First-principles data

- Bi₂ZnCa₂ (Ibam, No. 72): HSE theoretical band gap with SOC 0.00 eV